B3LYP-D4/C-PCM run on fourth transition state in the aqueous cleavage of the Si-N bond of Si(OSiH3)2(NH2)-NHSiH3 (a cluster model of silicon oxynitride) by HF with H3PO4, 3 further explicit waters, etchant at 1 mol/L, its parts already together, associative path; at this point: Si-O breaks finished: internuclear distance of the scissile Si–N bond to the leaving group = 1.939 Å, modulus of the imaginary frequency ωi = 54 cm-1
rev-vdW-DF2 run on loss of one I atom from adsorbed PtI2 to the Pt(111) surface, leaving PtI* and I* finished: breaking Pt-I bond distance at the TS = 3.78 Å, imaginary frequency of the transition state (magnitude, rigid slab) = 14 cm-1, net QTAIM charge on the adsorbate in the transition state = 0.12 e, zero-point energy contribution to the forward activation barrier = -0.01 eV
ωB97M-V//r²SCAN+rVV10 run on chlorinated monoclinic HfO2(-111), with 9.2 Cl per nm², ligand transfer Cl* + CF3COOH → CF3COO* + HCl, which hands CF3COO to a top Hf atom (originally bonded to 4 O and 3 Cl), 1.31 nm² cell (remark: not checked against measurements; a far lower form of the product probably exists; includes the strain of a crowded layer; the product has a lower form) finished: ΔE_rxn (separated reactants → separated products) = 0.05 eV, E_des of the gaseous product = 0.30 eV
rev-vdW-DF2 run on OH(ads) on Mo(110) with an initial acetylacetonate coverage of 2.3 per nm², 1.75 nm² cell, acac: acetylacetonate (remark: this method missed its lab check on clean surfaces; the layer rearranges into a lower form than its reference; the clean surface's cell may differ in width) finished: shift in adsorption energy vs. the clean surface (positive if weaker) = 0.18 eV
HSE06 on r²SCAN geometries run on amorphous phase of In-Ga-Zn-O with 1:1:4 cation stoichiometry, O atom (bonded to 2 Ga and 2 Zn at 1.91 to 2.10 Å), quenched sample no. 6, free of defects (remark: such values missed their lab check; a learned potential made the glass) finished: oxygen-17 quadrupolar coupling C_Q = 1.75 MHz
harmonic transition-state theory on rev-vdW-DF2 run on loss of one H atom from adsorbed Ir(CH2CHCH2)(CO)3 to the Ir(100) surface, leaving Ir(CH2CHCH)(CO)3* and H* (remark: this method missed its lab check on barriers; it probably has a faster way to split) finished: lg(k_fwd/s⁻¹) at 200 °C = 9.5, lg(k_fwd/s⁻¹) at 300 °C = 10.1, lg(k_fwd/s⁻¹) at 400 °C = 10.5, log10 of the reverse rate coefficient in s⁻¹ per surface site at 300 °C, for unit coverages of the reacting species = 4.3, log10 γ at 300 °C, γ = reaction probability per gas-surface collision = 0.0
DFT-HSE06 run on 4H-carborundum, Al substitutional on Si next to a vanadium substitutional on Si, 4H polytype, charge -1, spin 1/2, on the hexagonal site of Si and the quasi-cubic site of Si, about Cs symmetry, nucleus: C with 3 Si at 1.86 to 1.88 Å and 1 V at 1.98 Å, 1.98 Å from the atom with the most spin finished: smallest-magnitude principal value of the ¹³C hyperfine tensor = -17.0 MHz, principal ¹³C hyperfine coupling constant of intermediate magnitude = -18.6 MHz, ¹³C hyperfine principal value Azz (largest in magnitude) = -20.4 MHz, core-polarization contribution to the ¹³C isotropic hyperfine coupling constant = 3.33 MHz
r²SCAN ΔSCF on r²SCAN+rVV10 geometries run on F-covered anatase TiO2(101) surface with 5.2 nm⁻² terminal and 5.2 nm⁻² bridging F, O atom (bonded to C, and to Ti of the surface) of intact adsorbed acetylacetone (enol), adsorbed at an areal density of 0.86/nm² (remark: its lab check passed, but had no case like this; a bond of the surface opens) finished: O 1s core ionization energy (relative to the vacuum level of the surface with no adsorbate, calibrated using one experimental peak) = 538.57 eV, O 1s BE shift from the substrate signal = 1.23 eV, initial-state component of the O 1s binding energy shift with respect to the substrate line = 0.14 eV, final-state relaxation term in BE(O 1s) − BE(substrate O 1s) = 1.09 eV
DFT-r2SCAN run on a Si dangling bond (backed by two Si and one O) with added F near the interface of SiO2 on Si0.75Ge0.25(001) strained to Si, 0.8 Å into the Si0.75Ge0.25 from interface 2 (remark: one site in one model; the site was built around H, so may be tight; a lower structure may be missing; not checked against measurements) finished: passivation energy referenced to molecular F2 (negative = exothermic, EF at mid-gap of Si0.75Ge0.25) = -4.98 eV, passivation energy ΔE_pass with HF as precursor and 1/2 H2 as by-product (negative = exothermic), EF at midgap of Si0.75Ge0.25 = -2.16 eV
transition-state theory on r²SCAN+rVV10 run on tungsten adatom on silver (100) (remark: this method missed its lab check on barriers; the prefactor is assumed, and may be tenfold off) finished: adatom-surface atom exchange rate per path at 25 °C = 9500 s⁻¹, adatom-surface atom exchange rate per path at 100 °C = 460000 s⁻¹, adatom-surface atom exchange rate per path at 250 °C = 3.8e+07 s⁻¹, adatom-surface atom exchange rate per path at 400 °C = 4.4e+08 s⁻¹
r²SCAN on HSE06 geometries run on zinc-blende gallium monoarsenide, W in an interstitial position, charge +3, spin 3/2, about Td symmetry, nucleus: As with 4 Ga at 2.45 to 2.47 Å, 6.33 Å from the atom with the most spin, mean of 24 alike (remark: the isotropic part lacks core polarization; in a test radical the isotropic part was over 25% off the all-electron value) finished: isotropic hyperfine coupling to arsenic-75 = 0.71 MHz, ⁷⁵As anisotropic hyperfine constant b (A∥ = a + 2b) = 0.43 MHz
RPBE//rev-vdW-DF2 run on Al(CH3CH(CH2)CH3)Cl2 adsorbed on Al-terminated D023-ZrAl3(110) (remark: the same calculation in rev-vdW-DF2 missed its lab check) finished: adsorption energy E_ads (negative = bound) = -0.94 eV, formation energy (reference phases: Al(s), CH4(g), HCl(g), H2(g)) = 0.12 eV
ωB97M-V//ωB97X-D3(BJ) run on the gas-phase abstraction MoH2(EtCp)2 + CH3 → MoH2(cyclo[C(CHCH3)CHCHCHCH])(EtCp) + CH4 finished: Eckart tunneling correction factor for the highest transition state at 100 °C = 9.3, Eckart tunneling correction factor for the highest transition state at 200 °C = 3.7, Eckart tunneling correction factor for the highest transition state at 300 °C = 2.4, Eckart tunneling correction factor for the highest transition state at 400 °C = 1.9
PBEsol on r²SCAN+rVV10 geometries run on short-circuited TiN(111)/Pca2_1-HfO2(001)/TiN(111) heterostructure with each electrode terminated by its Ti plane, 8 cation planes thick, rock-salt TiN strained to fit the film, abrupt single-domain model, polarization counted from cubic fluorite, with 1/2 O removed and 1/2 N added for each outermost cation at its top interface (remark: not checked against measurements; a band edge is near the Fermi level in r2SCAN+rVV10, so carriers may spill into the film; electrons in the film probably pin an interface's barrier) finished: ΦBn(P↑) − ΦBn(P↓), averaged over both interfaces = -0.67 eV
r²SCAN molecular dynamics run on diantimony tritelluride (Sb2Te3), recoil event initiated on the tellurium sublattice, tetradymite-type (R-3m), 3-fold Sb coordination of the PKA, 140 atoms, 0 K, r2SCAN+rVV10 lattice constants, PKA direction [0.93 -1 0.07 -0.01] in four-index hexagonal notation, 36° from the nearest PKA→neighbour bond vector, passing 1.8 Å from the Sb atom 2.4 Å along its path finished: maximum displacement of the primary knock-on atom after a recoil of 6.91 eV = 2.86 Å, maximum displacement of the primary knock-on atom after a recoil of 7.57 eV = 3.09 Å, maximum displacement of the primary knock-on atom after a recoil of 8.29 eV = 5.03 Å
r²SCAN+rVV10 run on a free-standing (110) film of 6 cation layers cut from tetragonal (P42/nmc) Hf0.5Zr0.5O2, indexed on a 3.6 × 3.6 × 5.2 Å cell, Hf and Zr in alternate planes, with 1 × (O replaced by 2 Cl) on each face per 26 Å² cell (remark: not checked against measurements; the film left that phase as it relaxed, and what it became depends on the search) finished: mean bond length of Cl bound to 1 cation (at the face with the lower vacuum level) = 2.39 Å, mean Bader charge of Cl bound to 1 cation (at the face with the lower vacuum level) = -0.59 e, mean cation–Cl bond length for 2-coordinate Cl on the lower-vacuum-level side = 2.55 Å, average QTAIM atomic charge of Cl coordinated to 2 cations at the surface with the lower vacuum level = -0.67 e, mean cation–O bond length for 2-coordinate O on the lower-vacuum-level side = 1.93 Å, average QTAIM atomic charge of O coordinated to 2 cations at the surface with the lower vacuum level = -1.16 e
r²SCAN + Landauer transport run on Co at the coherent twin boundary of a Σ3 (111)[1-10] symmetric tilt bicrystal of fcc Rh, sitting substitutionally on Rh positions, solute excess counted as 3.2 solute atoms per nm² (remark: this method missed its lab check on pure metals' clean boundaries; what a magnetic solute adds depends strongly on the functional; may not be converged) finished: AR_↑ = 0.467 fΩ m², spin-resolved specific resistance (spin down) = 0.363 fΩ m²
PBEsol on rescaled r²SCAN geometries run on wolfram (W) in Pm-3n, vacancy-trapped chlorine, most stable of the inequivalent W sites, vacancies equilibrated, in HCl/H2 at 1 bar each, assuming no compound precipitates (remark: not checked against measurements) finished: log10 of the chlorine solubility (atoms per host atom) at 100 °C = -71.2, log10 of the chlorine solubility (atoms per host atom) at 400 °C = -41.4, log10 of the chlorine solubility (atoms per host atom) at 800 °C = -27.5
LAK with a full core hole on r²SCAN geometries run on amorphous phase of In-Ga-Zn-O with 3:2:1 cation stoichiometry, O atom (neighbours Ga at 1.84 Å (which has 4 O), Zn at 2.11 Å (5 O), In at 2.18 Å (6 O), In at 2.20 Å (6 O)), defect-free, melt-quenched sample 5, broadened by 1 eV, energy scale aligned to the experimental peak of ZnO (remark: not checked against measurements; a learned potential made the glass) finished: oxygen K-edge photoabsorption cross section at peak 1 of 2 = 1.09 Mb, oxygen K-edge photoabsorption cross section at peak 2 of 2 = 0.56 Mb
r²SCAN with HSE06 band edges run on Ga3AlP4 in P-43m, Re substitutional on Al, alloy with ordered site occupancies (remark: spin-orbit coupling matters here, and is left out; less sure for a partly filled d or f shell) finished: trap level Et − Ev (+/0) = 0.56 eV, donor ionization energy (+/0) = 1.73 eV, acceptor ionization energy (0/−) = 1.89 eV, trap depth Ec − Et (0/−) = 0.40 eV
optB88-vdW//rev-vdW-DF2 run on dissociation SiH4* → SiH3* + H* on the mixed Ni/Si-terminated NiSi(111) surface precovered with 1.9 dmap per nm², 1.54 nm² cell, dmap: 1-dimethylamino-2-propoxide (remark: the same calculation in rev-vdW-DF2 missed its lab check on clean surfaces' barriers; an adsorbed state may be short-lived; the layer has a lower arrangement that the search missed) finished: transition-state energy relative to the adsorbed reactant = 0.40 eV
DFT-r2SCAN run on β-trisilicon tetranitride, antisite Si on the N sublattice next to a Ti substitutional on Si, most stable configuration of each charge state (remark: the spin is unsure; the supercell may bias an open shell's anisotropy; not checked against measurements) finished: slope of defect formation energy vs. (001) biaxial tensile strain, charge state +2, Fermi level at VBM = -167 meV/%, strain derivative of the defect formation energy for uniaxial stress along [100] (tensile strain positive), charge state +2, EF at the VBM, minimum over defect orientations = -115 meV/%, upper limit over orientations of the formation energy vs. tensile strain slope, uniaxial stress along [100], charge +2, Fermi energy at the valence band edge = 65 meV/%
transition-state theory on r²SCAN+rVV10 run on glassy As2Se3, one H2 molecule, at the bottleneck of one simulation cell, centered 1.52 Å from the nearest atom of the unperturbed glass, shortest guest–host contact H···Se 2.63 Å (remark: not checked against measurements; a learned potential made the glass; uncertain by an order of magnitude or more; a real film may be far more permeable) finished: cell-specific log10 permeability (mol/(m s Pa), dilute gas, T = 25 °C) = -18.7, cell-specific log10 permeability (mol/(m s Pa), dilute gas, T = 200 °C) = -16.5, cell-specific log10 permeability (mol/(m s Pa), dilute gas, T = 400 °C) = -15.4
r²SCAN+rVV10 run on bixbyite In2O3(111) with a bridging hydroxyl coverage of 3.4 OH/nm², reaction O-SnI3* + H2O → O-SnI2(OH)* + HI (co-reactant's ligand exchange; following O-H* + SnI4 → O-SnI3* + HI; the grafted Sn is bonded to one O and one OH of the surface), 1.78 nm² surface cell finished: TS distance between the H and I atoms that become bonded = 1.63 Å, TS distance between the Sn and O atoms that become bonded = 2.01 Å, d(O–H) at the TS (bond cleaved) = 2.20 Å, d(Sn–I) at the TS (bond cleaved) = 5.07 Å, lower bound on the imaginary mode frequency at the first-order saddle point = 24 cm-1